Calculated properties

At the r2SCAN level, CoNiZn2 intermetallic (P4/mmm, No. 123) shows a real relative permittivity (n² − k²) at 633 nm of -4.3 and an imaginary relative permittivity (2nk) at 633 nm of 19.
At the r2SCAN level, Pd7Pt (Fm-3m) shows a B_0 of 191 GPa.
According to r2SCAN, Ca2Ir3Ga intermetallic (R-3m, No. 166) has a 400–700 nm absorption cross section per volume of a sphere in water in the small-particle limit of 17 μm²/μm³ and a 700–1350 nm absorption cross section per volume of a sphere in water in the small-particle limit of 4.6 μm²/μm³.
According to r2SCAN, K2YNb5O15 (P4/mbm) has a NN Nb–O separation of 1.90 angstrom, a NN Y–O separation of 2.54 angstrom and a NN K–O separation of 2.79 angstrom.
At the r2SCAN level, Ca3MgPd4 intermetallic (P4/mmm, No. 123) shows a mean atoms-in-molecules (AIM) basin volume for Ca of 13.3 Å^3, a mean atoms-in-molecules (AIM) basin volume for Mg of 6.1 Å^3 and a mean atoms-in-molecules (AIM) basin volume for Pd of 28.6 Å^3.
According to r2SCAN, the cobalt iron rhodium selenide Co2FeRhSe6 (R3, No. 146) has a net magnetic moment μ of 0.08 Bohr magnetons per atom.
According to HSE06, Tl2Rb2Te2S (C2/m, No. 12) has a calculated VBM–CBM gap of 0.00 eV.
At the r2SCAN+rVV10 level, Y4SnBi3 intermetallic (Pm-3m, No. 221) shows a NN Y–Bi separation of 3.13 angstrom and a NN Y–Sn separation of 3.13 angstrom.
According to r2SCAN, the terbium gold germanide TbAuGe (P6_3mc, No. 186) has a B_0 of 102 GPa.
According to r2SCAN, Pd2CaGeSi (P4/nmm, No. 129) (remark: metallic, and in good metals electrons carry most of the heat) has a Pugh ratio (K/G) of 3.30, a longitudinal sound velocity v_L of 4.84 km/s, a transverse speed of sound of 2.25 km/s, a mean sound speed of 2.53 km/s, a Debye temperature θ_D of 287 K and a minimum lattice contribution to the thermal conductivity of 0.75 W/mK.
According to r2SCAN, La2ScPt3Ga4 intermetallic (P-4m2, No. 115) has a maximum ρλ over the transport axes of 52.3 ×10⁻¹⁶ Ω m².
At the r2SCAN shifted to the HSE06 gap+SOC level, Rb4Mg2PbSn (Amm2) shows a refractive index n_a at 589 nm of 3.26, a real part of the refractive index for E ∥ b at 589 nm of 2.08 and a refractive index along the c axis at 589 nm of 2.99.